DFT-r2SCAN gives MgSb2 in I4/mcm a D(E) averaged from about 0.2 eV below to about 0.2 eV above EF of 0.435 states/eV per atom.